BaMn2PAs (I4mm), (100) surface, 3.8 Å film by r²SCAN => net magnetization 1.3 μ_B/atom
Y2SiI2 (R-3m) by SCAN+rVV10 => calculated E_gap 0.2 eV
Sc2InN3(010) surface (Pmmn), d_slab = 6.8 Å by GGA-PBEsol => calculated E_gap 1.1 eV
ZrNb2CN2 (P-3m1), (10-10) surface, 10.9 Å film by HSE => DOS within ~0.2 eV of EF 0.235 states/eV per atom